Computed values

MgTe with Li impurities at 10^18 cm⁻³, grown at 1000 °C under conditions corresponding to 0.4 on a scale from anion-poor (0) to anion-rich (1) by VASP (PBEsol with hybrid band edges) → log10 of the solid solubility limit in atoms/cm³ 21.48, supersaturation Δμ -0.670 eV
ZnTe, doped with 10^18.3 cm⁻³ Li, grown at 1000 °C with anion share 0.75 and 10^0 bar of hydrogen, annealed at 450 °C by HSE (33% exact exchange) defect and phase energies in mass action → log10 of the solid solubility limit in atoms/cm³ 20.46, supersaturation Δμ -0.620 eV
crystal of CuInSe2 grown at anion share 1, copper share 1 and a temperature of 900 °C, with cadmium doping of 10^20.5 per cm³ by VASP (PBEsol with hybrid band edges) (remark: a lower limit) → log10 of the solid solubility limit in atoms/cm³ 21.50